[HSE06] AlGa2 in Fd-3m: calculated energy gap = 0.00 eV